Simulation summary

According to PBEsol ΔSCF on r²SCAN+rVV10 geometries, a Cl atom (bonded to Ir of the surface) of reacted PCl3 (split into Cl2P (on Ir and O) and Cl (on Ir)) on Ir(111)-(2×2) with 0.25 ML of O in fcc sites (adsorbed at a surface density of 0.98 × 10¹⁴ per cm²) (remark: its lab check passed, but had no case like this; other products may be lower) has a Cl 2p3/2 binding energy (referenced to the Fermi level, calibrated to one measured line) of 197.07 eV.

At the transition-state theory on rev-vdW-DF2//r²SCAN+rVV10 level, the reaction [C5H7O2]* + MoCp2H2 → H* + [C5H7O2]MoH(C5H5)2* (MoCp2H2 = bis(cyclopentadienyl)dihydridomolybdenum) at a full inhibitor layer of acetylacetone (enol) (bound by Hacac → C5H7O2* + ½ H2; 3.4 per nm²) on bare TiN(100) surface (1.78 nm² supercell, gas pressure 10 Pa) (remark: not checked against measurements; a structure isn't fully relaxed; from a constrained structure, not a true saddle; the final products' energy is unknown; with estimated vibrations) shows a log10 of the net rate per site in s⁻¹ at 150 °C, ignoring competing reactions of -69.0, a log10 of the net rate per site in s⁻¹ at 250 °C, ignoring competing reactions of -56.0 and a log10 of the net rate per site in s⁻¹ at 350 °C, ignoring competing reactions of -47.1.

According to LC-ωPBE-D3(BJ)/SMD//B3LYP-D4, Si–Si bond cleavage in the SiGe cluster model SiH2(OH)-Si(SiH3)(GeH3)2 by OH⁻ in aqueous solution (microsolvated by 3 additional H2O, c(etchant) = 1 mol/L, direct path without an adduct) (remark: this method missed its lab check) has a relative Gibbs energy of the pre-reactive complex (25 °C, separated reactants as zero) of -8.0 kJ mol⁻¹, a Gibbs free energy of TS1 (Si–O formation, Si–Si cleavage and H transfer) relative to the separated reactants at 25 °C of 67.3 kJ mol⁻¹, a ΔG of the intermediate vs. separated reactants (bond broken, new group bound to the center, 25 °C) of -10.7 kJ mol⁻¹, a G_rel of the 2nd TS (H transfer, 25 °C, reference: reactants at infinite separation) of 1.7 kJ mol⁻¹ and a ΔGPC relative to isolated reactants (T = 25 °C) of -79.3 kJ mol⁻¹.

According to HSE06, polar orthorhombic (Pca21) Hf0.75Zr0.25O2 with La on 6.25% of the cation sites and compensating vacancies on 1.56% of the O sites (no applied stress, random alloy modelled by one Hf23Zr7La2O63 SQS, single-domain, axis convention: 1 the longest axis, 3 parallel to P on the fluorite-referenced branch) (remark: not checked against measurements) has a piezoelectric coefficient e33 of -1.34 C/m², a piezoelectric coefficient e31 of -1.89 C/m², a piezoelectric coefficient e32 of -1.54 C/m², a piezoelectric coefficient e15 of -0.40 C/m² and a piezoelectric coefficient e24 of 0.50 C/m².

At the r²SCAN+rVV10 level, the reaction CHO2* + H2O → HCOOH + OH* at a full inhibitor layer of HCOOH (bound by HCOOH + OH* → CHO2* + H2O; 4.1 per nm²) on non-crystalline SiO2 with 4.1 surface OH groups per square nanometer (1.45 nm² supercell) (remark: one patch of a glass that a learned potential made; the reference surface relaxed to a lower form; the slab has a lower form) shows a length of the new O-Si bond in the product of 1.59 Å.

According to r²SCAN, an In atom (bonded to 4 O; to 5 O without the defect; 2.88 Å from the defect) at an O vacancy holding two H (charge +2; as one H on metal and a hydroxyl; the missing O was bonded to 3 In and 1 Zn; nearest metals Zn at 1.9 Å, In at 2.0 Å, In at 2.3 Å, In at 2.9 Å and Zn at 3.7 Å) in amorphous In-Ga-Zn-O (In:Ga:Zn = 1:1:2) (remark: not checked against measurements; a learned potential made the glass; without the cell's charged background, about 0.2 eV higher per unit of positive charge; with the core hole its sign may differ) has an initial-state In 1s binding energy relative to the average for indium in the defect-free film of 0.88 eV and an In 1s binding energy shift in the initial-state approximation, relative to the same atom without the defect of 0.48 eV.

At the harmonic transition-state theory on RPBE//rev-vdW-DF2 level, the reaction of adsorbed TiBr4 with adsorbed Al to form adsorbed TiBr3 and adsorbed AlBr on the Al-terminated (110) facet of Al3Ti (remark: the program warned about an electronic state) shows a common logarithm of the rate constant of the forward reaction in s⁻¹ per site, at 200 °C and unit coverages of 8.2, a common logarithm of the rate constant of the forward reaction in s⁻¹ per site, at 300 °C and unit coverages of 9.1, a common logarithm of the rate constant of the forward reaction in s⁻¹ per site, at 400 °C and unit coverages of 9.7 and a log₁₀(k_−1/s⁻¹), reverse step, per site with θ = 1 for each reacting adsorbate, T = 300 °C of 6.0.

At the RPBE//rev-vdW-DF2 level, the reaction Ru(cymene)(chd)* + O* → Ru(cyclo[C(CH(CH3)2)CHCHC(CH2)CHCH])(chd)* + OH* on Ru(0001) (chd: 1,3-cyclohexadiene, cymene: p-cymene) shows an activation energy Ea (reference: reactants adsorbed separately) of 1.41 eV.

According to HSE06 on r²SCAN+rVV10 geometries, Ce-alloyed polar Pca2₁ Hf0.5Zr0.5O2 with Ce on 6.25% of cation sites ((111) film, in-plane biaxial strain +2%, a single quasi-random Hf15Zr15Ce2O64 configuration) (remark: not checked against measurements) has a calculated energy band gap (counting any defect levels) of 3.90 eV.

According to r²SCAN+rVV10, a free-standing (011) film of 8 cation layers cut from polar orthorhombic (Pca21) Hf0.5Zr0.5O2 (polar axis c, Hf and Zr in alternate planes, with 1 × (F⁻ added on the positive face and H⁺ added on the negative face) per 37 Å² cell) (remark: not checked against measurements) has an average bond length of 2-fold coordinated O at the negative polar surface of 2.06 Å, a ⟨q_Bader⟩ of O bound to 2 cations at the P− face of -1.32 e, an average bond length of 3-fold coordinated O at the negative polar surface of 2.12 Å, a ⟨q_Bader⟩ of O bound to 3 cations at the P− face of -1.32 e, a mean metal–OH distance for OH bonded to 2 metal atoms at the negative polar face of 2.21 Å and a mean Bader charge of μ_2-OH on the face at the negative end of the polarization of -0.71 e.

According to r²SCAN on HSE06 geometries, Ti(Ga) in GaN (charge 0, spin 1/2, about Cs symmetry, nucleus: Ga with 4 N at 1.94 to 1.96 Å, 3.23 Å from the atom with the most spin, mean of 2 alike) (remark: the sign means little, as η is near 1) has a CQ(⁶⁹Ga) of 2.82 MHz.

At the r²SCAN-D4/SMD//B3LYP-D4 with no outer waters level, the aqueous conversion of [Ru(C2H6NO)(H2O)4]²⁺ (octahedral, doublet, ligand bound by 1 alcohol O and 1 amine N) to [Ru(C2H7NO)(OH)(H2O)4]²⁺ (octahedral, doublet, ligand bound by 1 amine N, protonated at alcohol O) (balanced by liquid water; ligand, in any protonation state: ethanolamine) (remark: not checked against measurements) shows a standard Gibbs free energy change at 25 °C of 25.9 kJ mol⁻¹.

At the r²SCAN-D4//ωB97X-D3(BJ) level, the gas-phase dissociative ionization e⁻ + Ru(PMe3) → Ru + PMe3⁺ + 2 e⁻ (remark: not checked against measurements; an atom's spin-orbit lowering may be too small) shows a 0 K thermochemical limit for the reaction of 9.06 eV.

At the B2GP-PLYP-D3(BJ)//ωB97X-D3(BJ) level, the gas-phase electron-impact dissociative ionization IrH(CO)3 + e⁻ → CO⁺ + IrH(CO)2 + 2e⁻ (remark: not checked against measurements) shows a 0 K thermochemical limit for the reaction of 16.08 eV.

According to r²SCAN-D4/SMD//B3LYP-D4 with no outer waters, the aqueous conversion of [Hf(O2)(OH)3(H2O)2]⁻ (distorted pentagonal bipyramidal, singlet, ligand bound by 2 O) to [Hf(HO2)(OH)4(H2O)]⁻ (octahedral, singlet, ligand bound by 1 O, protonated at O) (balanced by liquid water; ligand, in any protonation state: peroxide) (remark: not checked against measurements) has a standard Gibbs free energy change at 25 °C of 9.7 kJ mol⁻¹.

According to scalar-relativistic MP2, an isolated pair of neutral Ni and Hf atoms (lowest electronic state found, spin-unrestricted) (remark: unlike r2SCAN's) has an excess of α over β electrons at an interatomic distance of 1.6 Å of 0.00 and an excess of α over β electrons at an interatomic distance of 1.8 Å of 0.00.